Computed values

[PBEsol with Hubbard-I f levels] Ho₂MgSi₂ (P4/mbm): computed gap in the Hubbard-I limit, where it is zero or a 4f level sets it = 0.0 eV